Computed values

ScRh2PtB (P4/mmm) by r2SCAN => near-Fermi-level density of states (DOS, window half-width ≈ 0.2 eV) 0.052 states/eV per atom
In2Al2NAs3 (Amm2), +6.75% shear, axes [100] and [001] by SCAN (remark: doubtful: the average over energy may be far from the value at the Fermi level itself, and can even change the other way) => near-Fermi-level density of states (DOS, window half-width ≈ 0.2 eV) 0.114 states/eV per atom